First-principles data

With HSE06, we obtain for Li8Sb2O9 (space group P-1) a calculated Eg^dir of 4.51 eV.
With r2SCAN, we obtain for rhombohedral PbAlO3 (space group R3) a net magnetic moment μ of 0.0 Bohr magnetons per atom.
Calculations on rhombohedral RbYbSe2 (space group R-3m) with r2SCAN+rVV10 yield a net magnetic moment μ of 0.0 Bohr magnetons per atom.
With r2SCAN, we obtain for VCo5Pt2 (space group Pmmn) a largest atomic magnetic moment of 2.10 μ_B, a saturation magnetization of 0.89 T and an abs(P(EF)) of 36 %.
With r2SCAN, we obtain for cubic Ni2CuGa (space group Fm-3m) a volume per atom of 11 Å3/atom.
With TASK, we obtain for ZnAl2O4 spinel (space group Fd-3m) a calculated Eg^dir − Eg (TASK) of 0.00 eV.
With r2SCAN, we obtain for rhombohedral NiCu2ZnSb2 (space group R3m) a formation energy per atom of -0.1 eV atom⁻¹.
Calculations on hexagonal CeIrPb (space group P-62m) with r2SCAN yield a calculated electronic band gap of 0.0 eV.
Calculations on rhombohedral Mn2AlOsO6 (space group R3) with r2SCAN+U yield a formation energy per atom of -2.1 eV atom⁻¹.
With r2SCAN+U, we obtain for orthorhombic Sr4MnRuO8 (space group Cmmm) a ρ of 5.48 g cm⁻³ and a signed distance to the hull of all other phases (positive above) of -15 meV per atom.
Calculations on orthorhombic U2ReOs2 (space group Immm) with the learned potential PET-OMATPES, at its own relaxed structure and not DFT's yield a V0 (MLIP-relaxed structure) of 18.78 Å3/atom, an E_f (MLIP energies, MLIP-relaxed geometries) of 0.016 eV atom⁻¹ and a ML-potential decomposition energy (negative if stable, all structures relaxed with the same potential) of 177 meV per atom.
With r2SCAN, we obtain for CsCr2F6 (space group C2) a net magnetic moment μ of 0.0 Bohr magnetons per atom.